{"formula": "LaCd2SbO6", "sg": "No. 86", "xc": "DFT (r2SCAN)", "decomposition energy (negative if stable) [meV atom⁻¹]": 9}
{"formula": "MgPd6BBi", "sg": "No. 131", "xc": "DFT (r2SCAN)", "decomposition energy (negative if stable) [meV atom⁻¹]": 26}
{"formula": "CaPbLaF7", "sg": "No. 44", "xc": "DFT (r2SCAN)", "decomposition energy (negative if stable) [meV atom⁻¹]": 46}
{"formula": "LiRh4AlGe2", "sg": "No. 166", "xc": "DFT (r2SCAN)", "decomposition energy (negative if stable) [meV atom⁻¹]": 32, "DOS(EF) [per eV per atom]": 0.27}
{"formula": "KIn(OH)4", "sg": "No. 5", "xc": "DFT (r2SCAN)", "decomposition energy (negative if stable) [meV atom⁻¹]": 23}
{"formula": "SrCa2PN", "sg": "No. 9", "xc": "DFT (r2SCAN)", "decomposition energy (negative if stable) [meV atom⁻¹]": 13}
{"formula": "NaBa4Nb3S12", "sg": "No. 1", "xc": "r2SCAN+rVV10", "decomposition energy (negative if stable) [meV atom⁻¹]": 36}
{"formula": "CsAlSiS4", "sg": "No. 5", "xc": "r2SCAN+rVV10", "decomposition energy (negative if stable) [meV atom⁻¹]": 29}